Computed values

| formula | space group | case | theory | remark | effective mass of electrons [m_e] | measured |
|---|---|---|---|---|---|---|
| 21R-SiC | - | +2.25% shear strain between [0001] and [1-100] | DFT-PBEsol | - | 0.45 | unstrained SiC (alpha, wurtzite, P63mc): electron mass 0.6 m_e (300 K) |
| BaCaHfTiO6 | I-4 | at 10 GPa | GLLB-SC | doubtful | 1.41 | - |